DFT results

compound & symmetry & system & functional & energy of formation [eV/atom] \\
\hline
Cu3AgPd5 & I-4m2 & - & PET-OMAD-S (machine-learned potential) & 0.3 \\
rhombohedral SrIn & #166 & initially R$\bar{3}$m & RPA@r²SCAN & -0.3 \\
tetragonal ZrIr$_{8}$ & #139 & - & PET-OMat-S (machine-learned potential) & -0.2 \\
hexagonal CaAuAs & #187 & - & hybrid DFT (HSE06) & -0.9 \\